Simulation summary

| compound | theory | remark | result |
|---|---|---|---|
| AlN(10-10) covered by Co₂AlSi₂(0001) | r²SCAN+rVV10 | this method failed a lab check: work of separation | separation work 1.95 J/m² |
| Ni(111) coating on ilmenite-type MgTiO₃(10−14) | r²SCAN+rVV10 | this method failed a lab check: a work of adhesion's change between two substrates | ideal work of separation (W_sep) 1.24 J/m²; min(W_sep, 2γ_metal) 1.24 J/m²; contact angle (CA) 120 degrees |
| Zr₃GeO₈(001) covered by monoclinic HfZrO₄(001) [ferroelectric hafnia (100)] | r²SCAN+rVV10 | - | separation work 3.38 J/m²; minimum distance across the interface d_min 2.14 Å; interfacial dipole 0.113 eV |
| Fm-3m Ac(111) on R-3m B6O(10-11), fit 2 | r²SCAN+rVV10 | this method failed a lab check: work of separation | separation work 3.35 J/m² |
| GeAsSe(001) covered by MgSiN₂(010) | r²SCAN+rVV10 | - | separation work 0.533 J/m²; minimum distance across the interface d_min 2.69 Å; interfacial dipole 0.336 eV |
| P42/m PdS(101) on F-43m CdTe(110) | r²SCAN+rVV10 | - | separation work 1.05 J/m²; minimum distance across the interface d_min 2.53 Å; interfacial dipole 0.354 eV |
| MgS(100) covered by ScB₂(11-20) | r²SCAN+rVV10 | this method failed a lab check: work of separation | separation work 1.35 J/m² |
| RuSb₂(110) covered by cubic CdSe(110), coincidence cell 2 | r²SCAN+rVV10 | - | separation work 0.535 J/m²; minimum distance across the interface d_min 2.68 Å; interfacial dipole 0.506 eV |
| F-43m InAs(110) on Pna21 BiInO3(010) | r²SCAN+rVV10 | - | separation work 1.20 J/m²; minimum distance across the interface d_min 2.14 Å; interfacial dipole 0.188 eV |
| GaAs(110) covered by hexagonal MoS₂(0001) | r²SCAN+rVV10 | - | separation work 0.259 J/m²; minimum distance across the interface d_min 3.42 Å; interfacial dipole 0.150 eV |
| Pm-3m KTaO3(110) on Pnma LaRhO3(001) | r²SCAN+rVV10 | - | separation work 3.00 J/m²; minimum distance across the interface d_min 2.01 Å; interfacial dipole 0.503 eV |
| Ba₂SnO₄(001) covered by NaBr(100) | r²SCAN+rVV10 | - | separation work 0.641 J/m²; minimum distance across the interface d_min 2.47 Å; interfacial dipole 2.07 eV |